Computed values

[MACE-MPA-0 (machine-learned potential)] ScPdSi (space group Pnma, no. 62), Sn-for-Si substitution, 1 in 8: substitution energy = 0.8 eV
[PBEsol] MnAl2Si (space group P6_3/mmc, no. 194), Sn-for-Al substitution, 1 in 16: substitution energy = 1.1 eV
[PBEsol] Mg2SiO4 (space group Fd-3m), Rh substituting for Mg, 1 in 8: substitution energy = 5.9 eV
[r²SCAN] SrPb3Ti4O12 (space group Amm2, no. 38), In-for-Pb substitution (site 1 of 3), 1 in 6: substitution energy = 0.9 eV
[PBEsol] Pd5Au2Ag (space group Pbam, no. 55), Cu-for-Ag substitution, 1 in 4: substitution energy = 0.0 eV
[PBEsol] ScHf3Al8 (space group P3m1, no. 156), Si-for-Al substitution (site 3 of 4), 1 in 24: substitution energy = -0.1 eV
[r2SCAN+rVV10] Ru2CoCu2Al5 (space group P4mm), Ni substituting for Co, 1 in 4: substitution energy = -0.4 eV
[SevenNet-l3i5 (machine-learned potential)] ScTiIrCo (space group F-43m, no. 216), Hf-for-Ti substitution, 1 in 8: substitution energy = -0.2 eV
[PBEsol] Ni3Ti-type TiPt3, Cu-for-Pt substitution (site 2 of 2), 1 in 24: substitution energy = 0.7 eV
[r2SCAN+D3(BJ)-ATM] InGa2Al5As8 (space group Cm, no. 8), Tl-for-Al substitution (site 1 of 5), 1 in 10: substitution energy = 1.5 eV
[PET-OMAD-S (machine-learned potential)] Ba2AgIn2 (space group C2/m, no. 12), Mg-for-In substitution (3-fold site), 1 in 12: substitution energy = 0.7 eV
[HSE06] ZnTe, Be-for-Zn substitution, 1 in 16: substitution energy = 0.4 eV
[GAM] GaAlSb2 (space group I-42d), B substituting for Al, 1 in 10 (remark: doubtful: it includes the strain energy of another functional's geometry): substitution energy = 1.1 eV
[BEEF-vdW] In3GaAs3Sb (space group Pmm2, no. 25), Si-for-As substitution (next to 2 Ga and 2 In), 1 in 12 (remark: doubtful): substitution energy = 1.2 eV
[PET-OMat-S (machine-learned potential)] Ta3AlB8 (space group P6/mmm), Ti substituting for Ta (site 1 of 2), 1 in 12: substitution energy = -1.6 eV
[HSE06] Ti2V2GeSi (space group P4mm, no. 99), Hf-for-vanadium substitution, 1 in 8: substitution energy = 1.2 eV
[r²SCAN] Cu3AsS4 (space group Pmn21), Ni substituting for Cu (site 1 of 2), 1 in 12: substitution energy = 0.4 eV
[HSE06] Ge2Si (space group P1, no. 1), P-for-Ge substitution (site 2 of 8), 1 in 16 (remark: doubtful): substitution energy = 0.6 eV
[PBEsol] Y2ScNiCu2Al3 (space group Amm2, no. 38), Pd-for-Cu substitution, 1 in 8: substitution energy = -1.2 eV
[HSE06] GeBi4STe6 (space group P-3m1, no. 164), Sb-for-Bi substitution (next to 6 Te), 1 in 12 (remark: doubtful: it includes the strain energy of another functional's geometry): substitution energy = 0.3 eV
[PET-OMat-S (machine-learned potential)] Cd2Hg2Se3Te (space group P3m1, no. 156), As-for-Se substitution (next to 1 Cd and 3 Hg), 1 in 12: substitution energy = 1.1 eV
[SG4] InGa2Al3Sb6 (space group Pm), Pb substituting for Ga (site 1 of 2), 1 in 8 (remark: doubtful: it includes the strain energy of another functional's geometry): substitution energy = 1.1 eV
[r2SCAN+SOC] LaZnSbS (space group R-3m, no. 166), Te-for-Sb substitution, 1 in 8: substitution energy = -0.3 eV
[SG4] Ba2SrSn2Sb4 (space group C2/m), Si substituting for Sb (7-fold site), 1 in 16 (remark: doubtful: it includes the strain energy of another functional's geometry): substitution energy = 0.5 eV